Calculated properties

Compound & Space group & System & Theory & Remark & Substitution energy E_sub [eV] \\
\hline
Ba2ZrTiO6 & P4mm, tetragonal & point defect F_O (next to 1 Ti), 1 in 24 & SevenNet-l3i5 (machine-learned potential) & - & -0.91 \\
zinc thioindate & I41/amd, tetragonal & point defect Li_Zn, 1 in 4 & r2SCAN meta-GGA & doubtful: it includes the strain energy of another functional's geometry & 0.30 \\
TiPdGe & P-62m, hexagonal & point defect Sb_Ge (next to 6 Pd and 3 Ti), 1 in 9 & MS2 & doubtful: it includes the strain energy of another functional's geometry & 0.50 \\
rock-salt LaSe & Fm-3m & P substituting for Se, 1 in 16 & DFT-LDA & - & 0.64 \\
SiGe & P3m1 & P substituting for Ge, 1 in 18 & PET-MAD-S 1.6 (machine-learned potential) & - & 0.05 \\
HfTa2C3 & C2/m, monoclinic & point defect P_C (site 1 of 2), 1 in 15 & MACE-MPA-0 (machine-learned potential) & - & 1.18 \\
Mo2SSe3 & P3m1, trigonal & point defect Sb_Mo (next to 6 Se), 1 in 8 & SevenNet-l3i5+D3(BJ) (machine-learned potential) & - & 3.44 \\
In2PAs & P-4m2, tetragonal & point defect S_As, 1 in 8 & r2SCAN meta-GGA & - & 0.24 \\
Si4GeC3 & P-43m, cubic & point defect Al_Si, 1 in 16 & DFT-LDA & doubtful: it includes the strain energy of another functional's geometry & 0.44 \\
A15 Mo3Ga & Pm-3n, cubic & point defect Li_Ga, 1 in 8 & PET-MAD-S 1.6 (machine-learned potential) & - & 1.74 \\
Pb2MgSeTe2 & P3m1, trigonal & point defect Ag_Pb (next to 6 Te), 1 in 8 & MACE-MPA-0 (machine-learned potential) & - & 0.84 \\
calcite-type gallium orthoborate & - & point defect Si_B, 1 in 8 & DFT (PBE) & doubtful: it includes the strain energy of another functional's geometry & 2.58 \\
TaNbCo4 & F-43m, cubic & point defect Mn_Co, 1 in 16 & DFT (PBE) & - & -0.11 \\
Hf3ZrS8 & P-3m1, trigonal & point defect Ta_Hf (site 1 of 2), 1 in 9 & r2SCAN+rVV10 & - & 2.40 \\
Ti2GeSi3 & P2, monoclinic & point defect Bi_Ge (site 1 of 2), 1 in 6 & r2SCAN+SOC & doubtful: it includes the strain energy of another functional's geometry & 2.10 \\
2H-moly disulfide & P63/mmc, hexagonal & point defect Bi_Mo, 1 in 8 & DFT (PBEsol) & doubtful: it includes the strain energy of another functional's geometry & 7.13 \\
hafnium titanate & I-4m2, tetragonal & vanadium-on-Ti substitution, 1 in 5 & r2SCAN+D3(BJ) & - & 2.82 \\
zirconium silicon sulfide & P4/nmm, tetragonal & point defect Se_S, 1 in 8 & PET-MAD-S 1.6 (machine-learned potential) & - & 0.59 \\
NaCu2 & Fd-3m, cubic & point defect Cd_Cu, 1 in 16 & PET-OMat-S (machine-learned potential) & - & -0.11 \\
Rb2TeS & P3, trigonal & point defect Br_Te (site 3 of 3), 1 in 9 & DFT (PBE) & - & -1.31 \\
breithauptite (NiSb) & P63/mmc & Sn substituting for Sb, 1 in 16 & optB88-vdW & doubtful: it includes the strain energy of another functional's geometry & -0.18 \\
PtCoO2 & R-3m, rhombohedral & point defect Ga_Co, 1 in 7 & DFT (PBE) & - & -1.30 \\
Nb3B2 & P4/mbm, tetragonal & point defect C_B, 1 in 12 & MACE-MPA-0 (machine-learned potential) & - & 1.27 \\
InTe & Fm-3m & Se substituting for Te, 1 in 16 & PET-OMAD-S (machine-learned potential) & - & -0.20 \\